Crystal & Space group & Functional & Remark & Heat of formation [eV atom⁻¹] \\
\hline
VAlC2 & P3m1 & HSE06 & doubtful: it relaxed to a cell whose proportions differ from the given one's by over 8% & 0.02 \\
Pb3MgS2Se2 & R-3m & PBEsol & - & -0.72 \\